Ga$_2$PAs (Pmn2$_1$, #31) by GFN1-xTB (tight binding) => Voigt–Reuss–Hill shear modulus 32.42 GPa, polycrystalline Young's modulus (Hill) 82.99 GPa, Hill-averaged Poisson ratio 0.280, empirical-model Hv 4.895 GPa, v$_L$ (polycrystal) 4.917 km/s, shear sound speed (polycrystalline) 2.718 km/s